compound, symmetry, case, theory, remark, result
WO3, Pm-3m, +2.25% shear strain between [001] and [110], CHGNet 0.3.0 (machine-learned potential), -, min. optical phonon freq. at Γ (imag. as negative) -176.9 1/cm
La3Zn2Ge, P4/mmm, -, SevenNet-l3i5 (machine-learned potential), -, bulk elastic modulus 50 GPa
LuInOS, Cmme, -, SevenNet-0 (machine-learned potential), without LO-TO splitting, highest phonon wavenumber at q = 0 (without LO–TO splitting) 544 1/cm
trigonal Ni2AlCu3, #156, -, DFT-PBEsol, -, volume 11.5 Å³/atom
Y3RuNi2, P4/mmm, on the lattice of Y3RuAu2, DFT-PBEsol, -, DOS within ~0.2 eV of EF 0.588 states/eV per atom; free-carrier plasma energy averaged over all directions 4.094 eV; free-carrier plasma energy in the ab plane 3.580 eV; intraband plasma energy for polarisation parallel to the c axis 4.964 eV; (ρλ)_avg over directions 14.94 10⁻¹⁶ Ω m²; product of resistivity and electron mean free path in the ab plane 18.29 10⁻¹⁶ Ω m²
orthorhombic ordered LaZn0.5Hg2.5Si, #38, -, DFT-HSE06, -, volume 22.7 Å³/atom
cubic Zn2IrTi, #216, -, LAK, -, DOS within ~0.2 eV of EF 0.723 states/eV per atom; mean magnitude of the group velocity on the Fermi surface 3.451 10⁵ m/s
orthorhombic ordered HfGe0.5Si0.5O4, #35, -, mTASK, doubtful, conduction-band effective mass 0.90 m0